Computed values

According to DFT-r2SCAN, PdPt6Sb2 (space group No. 71) has a magnitude of the Sb quadrupole coupling constant of 250 MHz and a highest nuclear quadrupole resonance frequency of antimony of 73.9 MHz. At the DFT-r2SCAN level, Ti2NbSnN (space group Cmcm) shows a magnitude of the N quadrupole coupling constant of 0.414 MHz and a highest nuclear quadrupole resonance frequency of nitrogen of 0.378 MHz. According to DFT-r2SCAN, Mg8Cu2Zn (space group Immm) has a magnitude of the Zn quadrupole coupling constant of 6.35 MHz and a highest nuclear quadrupole resonance frequency of zinc of 1.73 MHz. At the DFT-r2SCAN level, LaNiIrGe2 (space group No. 119) shows a magnitude of the Ni quadrupole coupling constant of 16.1 MHz, a highest nuclear quadrupole resonance frequency of nickel of 8.05 MHz, a V_zz(Ge) of 7.31 ×10²¹ V/m², an EFG asymmetry (Ge) of 0.80, a magnitude of the Ge quadrupole coupling constant of 34.6 MHz and a highest nuclear quadrupole resonance frequency of germanium of 5.46 MHz. According to DFT-r2SCAN, LaCmO2Cl2 (space group No. 99) has a magnitude of the O quadrupole coupling constant of 0.660 MHz and a highest nuclear quadrupole resonance frequency of oxygen of 0.176 MHz. According to DFT-r2SCAN, BaSrAuZn (space group Amm2) has a magnitude of the Sr quadrupole coupling constant of 25.1 MHz, a highest nuclear quadrupole resonance frequency of strontium of 3.96 MHz, a V_zz(Zn) of 4.73 ×10²¹ V/m², an EFG asymmetry (Zn) of 0.05, a magnitude of the Zn quadrupole coupling constant of 14.0 MHz and a highest nuclear quadrupole resonance frequency of zinc of 4.19 MHz. At the DFT-r2SCAN level, CsK2Al3F12 (space group No. 166) shows a magnitude of the K quadrupole coupling constant of 3.49 MHz, a highest nuclear quadrupole resonance frequency of potassium of 1.75 MHz, a V_zz(Al) of -3.34 ×10²¹ V/m², an EFG asymmetry (Al) of 0.08, a magnitude of the Al quadrupole coupling constant of 11.8 MHz and a highest nuclear quadrupole resonance frequency of aluminum of 3.55 MHz. At the DFT-r2SCAN level, Sc2MnGeC (space group No. 123) shows a magnitude of the Mn quadrupole coupling constant of 128 MHz, a highest nuclear quadrupole resonance frequency of manganese of 38.3 MHz, a V_zz(Ge) of -6.27 ×10²¹ V/m², an EFG asymmetry (Ge) of 0.19, a magnitude of the Ge quadrupole coupling constant of 29.7 MHz and a highest nuclear quadrupole resonance frequency of germanium of 4.93 MHz. At the r2SCAN+rVV10 level, Rb2SnBr2Cl2 (space group No. 139) shows a magnitude of the Cl quadrupole coupling constant of 17.8 MHz and a highest nuclear quadrupole resonance frequency of chlorine of 8.99 MHz. At the DFT-r2SCAN level, ZnIn2Ga8 (space group No. 123) shows a magnitude of the In quadrupole coupling constant of 6.66 MHz and a highest nuclear quadrupole resonance frequency of indium of 1.11 MHz. According to DFT-r2SCAN, Co4AlGe (space group Pmc21) has a magnitude of the Ge quadrupole coupling constant of 23.4 MHz and a highest nuclear quadrupole resonance frequency of germanium of 3.87 MHz. At the r2SCAN+rVV10 level, Ba2Pt4BiSb3 (space group P-4m2) shows a magnitude of the Bi quadrupole coupling constant of 466 MHz and a highest nuclear quadrupole resonance frequency of bismuth of 77.6 MHz. At the r2SCAN+rVV10 level, In4Bi (space group No. 64) shows a magnitude of the Bi quadrupole coupling constant of 293 MHz and a highest nuclear quadrupole resonance frequency of bismuth of 48.5 MHz. According to DFT-r2SCAN, Cs2Al2Sb2O7 (space group No. 164) has a magnitude of the Al quadrupole coupling constant of 3.32 MHz, a highest nuclear quadrupole resonance frequency of aluminum of 0.996 MHz, a V_zz(Sb) of -32.7 ×10²¹ V/m², an EFG asymmetry (Sb) of 0.00, a magnitude of the Sb quadrupole coupling constant of 430 MHz and a highest nuclear quadrupole resonance frequency of antimony of 129 MHz. According to DFT-r2SCAN, Bi3TiSbO9 (space group P21) has a magnitude of the Sb quadrupole coupling constant of 109 MHz and a highest nuclear quadrupole resonance frequency of antimony of 31.8 MHz. According to r2SCAN+rVV10, CsRbHfBr6 (space group No. 163) has a magnitude of the Rb quadrupole coupling constant of 7.21 MHz, a highest nuclear quadrupole resonance frequency of rubidium of 3.61 MHz, a V_zz(Hf) of 0.28 ×10²¹ V/m², an EFG asymmetry (Hf) of 0.00, a magnitude of the Hf quadrupole coupling constant of 22.8 MHz and a highest nuclear quadrupole resonance frequency of hafnium of 4.88 MHz.